Simulation summary

| compound | system | theory | remark | quadrupole coupling eQVzz/h of ¹⁷O [MHz] |
|---|---|---|---|---|
| tetragonal GeO<sub>2</sub> | silicon atom occupying a germanium lattice site complexed with a vacant germanium site, charge -2, spin 1, about C1 symmetry, nucleus: O with 1 Si at 1.80 Å and 1 Ge at 1.93 Å, 4.16 Å from the atom with the most spin | r2SCAN on HSE06 geometries | the sign means little, as η is near 1 | -11.7 |